Simulation summary

gaseous CH2NH2, name: aminomethyl radical | B2GP-PLYP-D3(BJ)//ωB97X-D3(BJ) (remark: not checked against measurements; the ion is at best metastable) | first VDE of the corresponding monoanion: 0.25 eV
amorphous In-Ga-Zn oxide (In:Ga:Zn = 4:2:3), In atom (with a share of the trapped electrons; neighbours O at 2.07, 2.09, 2.13 and 2.61 Å; nearest metal In at 2.75 Å; 3.02 Å from the defect) at interstitial H (charge -1; as a hydroxyl; nearest metals In at 2.6 Å, In at 2.7 Å, In at 3.0 Å, Zn at 3.0 Å and In at 3.2 Å) | r²SCAN ΔSCF (remark: not checked against measurements; a learned potential made the glass; metals trap two of the electrons, and in HSE06 such forms are almost never as stable as charge +1; without the cell's charged background, about 0.2 eV higher per unit of positive charge) | In 3d chemical shift in binding energy, referenced to the average of all In sites in the defect-free film: -0.53 eV
RhSi (P2₁3), free-standing 0.86 nm diameter [110] nanowire, 30 atoms per repeat, as Rh15Si15 | PBEsol on rescaled r²SCAN geometries (remark: functionals differ widely on its moments) | largest local magnetic moment on any atom: 0.00 μ_B
RhAl (CsCl prototype), Σ3 (112)[11̄0] symmetric tilt grain boundary, Ru on Al site, one solute atom per 0.87 nm² | r2SCAN (remark: not checked against measurements; a lower, rearranged form isn't counted) | E_seg at the most stable segregation site, relative to a substitutional site in bulk RhAl (negative if bound): -0.92 eV
zinc-blende AlAs (F-43m), interstitial Ru | DD-RSH-CAM (remark: a lower state may be missing; this method missed its lab check on levels) | ZPL energy for electron capture by the +1 charge state: 1.31 eV | Franck–Condon shift for electron capture at charge +1: 0.26 eV | average phonon energy for electron capture in charge state +1: 29 meV | lower-bound estimate of the Huang–Rhys parameter S for electron trapping in charge state +1: 8.7 | classical nonradiative multiphonon (NMP) barrier for electron capture in charge state +1: 1.10 eV | PL peak position for radiative electron capture by the +1 charge state: 1.06 eV
thermal atomic layer deposition of Mo on Mo(110) using Mo(C₆H₆)₂, O₂ and CH₃OH, pulsed in that order, doses: 10 Pa for 2 s then 100 Pa for 10 s then 100 Pa for 10 s, with 5 s purges | a mean-field microkinetic model on rev-vdW-DF2 (worse than guessing on published processes) (remark: this model missed its lab check; the model has no sink for the precursor's carbon, so any that stays limits growth; saturation is unsure, as dense layers rebuild the surface; self-limited growth; the precursor alone deposits more if its residues can form a compound; growth that counts as self-limited may still rise with the dose) | net Mo GPC at 400 °C: 11 atoms/nm²
substitutional defect W_Hf in an unsupported 1T-HfSe₂ sheet one monolayer thick | dielectric-dependent range-separated hybrid r²SCAN (remark: a charge is only barely stable; such values missed their lab check) | transition level ε(1+/2+) measured from the VBM: 0.06 eV | transition level ε(1+/2+) measured down from the CBM: 1.99 eV | ε(+2/+1) vs. vacuum: -6.43 eV
one added water molecule (whole or as two hydroxyls) in amorphous In-Zn oxide (In:Zn = 5:1), at a site beside a void where it rests at charge 0 as two hydroxyls, with O bonded to Zn at 2.00 Å, In at 2.27 Å, In at 2.28 Å, and O bonded to Zn at 2.10 Å, In at 2.20 Å, In at 2.22 Å | HISS (remark: a learned potential made the glass; not checked against measurements, and a related check on crystals missed; one site in one model) | energy change on splitting the molecule into two hydroxyl groups: -1.05 eV
bare MgO(100), etch step SOCl2(g) → Cl (on 1 Mg) + SOCl (on 2 Mg and 1 O) (SOCl2 breaking its S-Cl bond), 1.41 nm² cell | transition-state theory on rev-vdW-DF2//r²SCAN+rVV10 (remark: not checked against measurements; a lower path may exist) | log10 of the rate of passage through the TS in s⁻¹ per free site from the gas-phase reactant at 1 Torr and 25 °C: -1.2 | log10 of the rate of passage through the TS in s⁻¹ per free site from the gas-phase reactant at 1 Torr and 250 °C: -0.5 | log10 of the rate of passage through the TS in s⁻¹ per free site from the gas-phase reactant at 1 Torr and 600 °C: 0.0 | log base 10 of the per-second reaction rate constant of the adsorbed species at 25 °C: 0.4 | log base 10 of the per-second reaction rate constant of the adsorbed species at 250 °C: 5.5 | log base 10 of the per-second reaction rate constant of the adsorbed species at 600 °C: 8.2
tungstenite (WS₂) (P6₃/mmc), tungsten-site aluminum, with the pure elements as reservoirs | rev-vdW-DF2 with HSE06 band edges (remark: a lower state may be missing; not checked against measurements) | formation energy for E_F in the middle of the band gap: 2.50 eV | q minimizing the formation energy E_f(q) at E_F = E_g/2 above the VBM: -1 e
reaction Zn(CF₃)₂(g) + e⁻ → Zn(CF₃)(g) + CF₃⁻(g) | r²SCAN-D4//ωB97X-D3(BJ) (remark: not checked against measurements) | thermochemical threshold at 0 K: 1.30 eV
wurtzite Al₀.₈₃Sc₀.₁₇N containing 12.5 at.% lutetium relative to total cations, stress-free, one quasi-random Al34Sc8Lu6N48 cell | r²SCAN+rVV10 | volume per cation: 23.19 Å³ | c/a ratio: 1.540 | ū (cell-averaged internal parameter): 0.3931
ClF3 adsorbed on hydroxylated monoclinic HfO2(-111), with 2.3 terminal OH and 2.3 bridging OH per nm², coverage 0.76 per nm², reacted: split into F2Cl (on Hf) and F (on Hf), 1 Cl-F bond opened | rev-vdW-DF2//r²SCAN+rVV10 (remark: not checked against measurements; other products may be lower) | adsorption energy of the reacted state relative to the gas-phase molecule (negative if exothermic): -2.77 eV
m-phase Hf₀.₅Zr₀.₅O₂ (P21/c) with a titanium content of 6.25% of all cations, clamped to the polar phase's (111) plane at +1% biaxial strain, in its own lowest orientation, one quasi-random Hf15Zr15Ti2O64 cell | LDA (remark: not checked against measurements) | direction-averaged clamped-strain static permittivity: 20.8 | static permittivity normal to the film at fixed strain, with its long axis at about 55° to the film's normal, its twofold axis at about 55° to the film's normal and the normal within its obtuse angle: 22.1 | one third of the trace of the optical dielectric tensor: 5.48 | lowest eigenvalue of the clamped static dielectric tensor: 17.6 | ε_2^S (static, ε_1^S ≤ ε_2^S ≤ ε_3^S, principal values): 21.7 | ε_max^S (static, largest principal value): 23.1
rearranged form of bare C54-TiSi2(001), after adsorbing 5.1 Cl per nm², reaction Cl(g) → Cl(surface), 1.57 nm² cell | RPBE//r²SCAN+rVV10 (remark: not checked against measurements; a rebuilt layer, which a real surface needn't reach) | mean reaction energy between zero coverage and this coverage: -3.60 eV
non-crystalline Ga-Zn oxide of metal composition Ga:Zn = 5:1, Ga atom (bonded to 4 O; 3.23 Å from the defect) at an O vacancy holding one H (charge -1; as H on metal; the missing O was bonded to 2 Ga and 1 Zn; nearest metals Ga at 1.2 Å, Ga at 1.8 Å, Zn at 2.5 Å, Ga at 3.3 Å and Ga at 3.3 Å) | r2SCAN (remark: such values missed their lab check; a learned potential made the glass; metals trap two of the electrons, and in HSE06 such forms are almost never as stable as charge +1; the sign means little, as η is near 1) | ⁷¹Ga QCC (C_Q): 11.5 MHz | asymmetry η_Q of the quadrupole coupling tensor: 0.91
amorphous 5:1:6 indium-gallium-zinc oxide, O atom (bonded to 3 In and 1 Ga; 3.87 Å from the defect) at an O vacancy holding one H (charge -1; as H on metal; the missing O was bonded to 2 In and 2 Zn; nearest metals Zn at 1.8 Å, In at 2.0 Å, Zn at 2.3 Å, In at 2.7 Å and In at 3.7 Å) | r2SCAN (remark: not checked against measurements; a learned potential made the glass; it may ionize in a larger cell; metals trap two of the electrons, and in HSE06 such forms are almost never as stable as charge +1; without the cell's charged background, about 0.2 eV higher per unit of positive charge; with the core hole its sign may differ) | initial-state ΔBE(O 1s) vs. the O mean in the defect-free film: 0.10 eV | initial-state O 1s core-level binding energy shift relative to the same atom in the defect-free structure: 0.02 eV
zinc-blende GaAs (F-43m), Ga on As's site, charge +1, spin 3/2, about Td symmetry, nucleus: Ga with 4 As at 2.45 to 2.46 Å, 4.72 Å from the atom with the most spin, mean of 12 alike | r²SCAN on HSE06 geometries (remark: the ground state is unsure; the isotropic part lacks core polarization; in a test radical the isotropic part was over 25% off the all-electron value) | ⁶⁹Ga isotropic hyperfine coupling: -3.57 MHz | axial hyperfine coupling constant b of ⁶⁹Ga (with A∥ = a + 2b): -0.20 MHz
Si3Ge (P-4m2) with P on 1.56% of the Ge sites (1.9×10²⁰ cm⁻³), ordered alloy, periodic array of neutral dopants, at the undoped r2SCAN lattice, no spin-orbit coupling | TASK on r²SCAN geometries (remark: not checked against measurements) | free electrons per dopant: 1
substitutional iron on the indium site with additional hydrogen in the vicinity of the amorphous Al₂O₃/bixbyite In₂O₃(001) interface, 3.7 Å into the bixbyite In2O3 from interface 1 | HSE06 (remark: one site in one model; shallow levels aren't counted) | charge state stable throughout the bixbyite In₂O₃ bandgap: 1 e
amorphous Si3N4 with 4.3 NH2 and 4.3 NH per nm², surface N atom (bonded to H and 2 Si, and to Hf of the adsorbate; donating an H bond to N; 0.9 Å below the adsorbate-free surface's top heavy atom) beside reacted HfBr4 (split into Br3Hf (on N) and Br (on Si)), coverage 0.86 per nm² | r²SCAN on r²SCAN+rVV10 geometries (remark: one small patch, and a learned potential made the glass; the surface is metastable, as it has a lower form; other products may be lower) | Q_Bader of N (ground state): -1.94 e | Bader charge on N in the core-hole state, including the charge of the hole: -1.62 e
S + In system (two neutral atoms in free space), lowest electronic state found, relative to the separate atoms | scalar-relativistic Hartree-Fock (remark: not checked against measurements) | pair interaction energy at an interatomic distance of 0.7 Å: 515.3 eV | pair interaction energy at an interatomic distance of 0.8 Å: 308.6 eV | pair interaction energy at an interatomic distance of 0.9 Å: 189.5 eV | pair interaction energy at an interatomic distance of 1 Å: 120.8 eV | pair interaction energy at an interatomic distance of 1.1 Å: 79.40 eV | pair interaction energy at an interatomic distance of 1.2 Å: 53.10 eV
gas-phase dissociative ionization e⁻ + Nb(O)Me3 → Nb(O)Me2⁺ + CH3 + 2 e⁻ | PBE0-D3(BJ)//ωB97X-D3(BJ) (remark: not checked against measurements) | thermochemical threshold at 0 K: 10.36 eV
pristine Cu₂O(111), ordered monolayer of the phosphonic acid C7H9O3P (R-PO(OH)2 → RPO3H* + H*, R = benzyl, H* on a surface anion), 4.84 molecules per nm², 3 per cell | BEEF-vdW on rev-vdW-DF2 geometries (remark: this kind of calculation missed its lab check; such changes were mostly too negative; a non-stoichiometric surface may be more stable; not every molecule is bonded to the surface; protons moved, so the layer isn't quite the equation's product; includes a rearrangement of the surface) | vacuum level shift ΔE_vac on coating, excluding band bending: -0.83 eV